Calculated properties

AlTbSr2Se5 in No. 36, Zr_{Tb} defect, in the growth that favours it most | r²SCAN+rVV10 with HSE06 band edges (remark: further charges may be stable) | formation energy (E_F = E_g/2) -0.35 eV
β-silicon nitride, Al_{Si}-Mg_{Si} complex | HSE06 (remark: the host may rearrange around Al_Si–Mg_Si(+1); shallow levels aren't counted) | most positive stable charge state 1 e
wurtzite-stannite HgCu2GeS4, Sb_{Ge} defect | r²SCAN with HSE06 band edges | number of unpaired electrons per defect of charge +1 0.00 | number of unpaired electrons per defect of charge 0 1
Ba2LaRuO6 in C2/m, (001) surface, ending in half a plane of La over O | r2SCAN | site-projected magnetic moment of the outermost Ru atoms 1.45 Bohr magnetons
beta-ZrSi in Cmcm, dilute B solute on Si's site | r2SCAN | heat of solution ΔH_sol at the solubility limit 0.80 eV | misfit volume ΔV -8.2 Å³ per solute atom
rhombohedral AlLiK2F6(0001), top layer half a plane of Li, then K, from the bulk band edges | r2SCAN | ionisation energy 7.30 eV
rhombohedral chromium(III) sulfide in No. 148 | r2SCAN | cell volume per atom 17.2 Å3/atom
MgNi2O4 in I41/a | r2SCAN | first-neighbor distance r(Ni–O) 1.87 Å | first-neighbor distance r(Mg–O) 1.96 Å